| Formula | Space group | System | Functional | Remark | Result |
|---|---|---|---|---|---|
| intermetallic CaPtGa2 | - | (010) surface slab, about 10 Å thick, with europium in place of the outermost calcium | PBEsol+SOC | - | work function 2.75 eV |
| intermetallic Co3PdNi2 | P3m1 | (11-20) slab, thickness t = 6.3 Å | MACE-MPA-0 (machine-learned potential) | - | surface energy per unit area 2.13 J m⁻² |
| YPd2Si2 (yttrium palladium silicide) | I4/mmm | Pt-on-Pd substitution, Pt doping level: 5.56% | TASK | - | mean density of states in a window of roughly ±0.4 eV centred on E_F 0.416 states/eV per atom |
| GaAl2PAs2 | Immm | (001) slab, thickness t = 17.0 Å | LDA | doubtful: it includes the strain energy of another functional's geometry | surface energy per unit area 0.88 J m⁻² |
| Mg3In2O6 (magnesium indium oxide) | R3m | Zn-on-In substitution (5-fold site), 1 out of 6 | GGA-PBEsol | - | theoretical maximum bandgap in the neighbourhood of the Fermi energy 1.641 eV; theoretical gap between the highest occupied and lowest unoccupied levels 0.060 eV |
| AgBrCl | - | neutral missing Ag atom in a sheet, 36-atom host supercell, chemical potentials taken from the elemental phases | GGA-PBEsol | - | energy of formation 1.36 eV |
| intermetallic Y3NiSn5 | P-62m | (10-10) slab, thickness t = 6.6 Å | r²SCAN | - | work function 3.19 eV |
| intermetallic TiTaPt2Al4 | Pmm2 | neutral missing Pt atom (next to 6 Al, 2 Pt, 2 Ta and 2 Ti), 32-atom supercell | vdW-DF2 | - | mean density of states in a window of roughly ±0.4 eV centred on E_F 0.684 states/eV per atom |